YbHAt (P4/nmm) | r2SCAN+rVV10 | formation energy: -1.12 eV atom⁻¹
orthorhombic CaAs3F15 (P212121) | r2SCAN meta-GGA | formation energy: -2.62 eV atom⁻¹